First-principles data

FeCo$_{2}$Ni (110) (P4mm) (film thickness 5.2 Å) was studied in HSE (remark: doubtful: it includes the strain energy of another functional's geometry), where its surface energy γ equals 1.77 J/m2.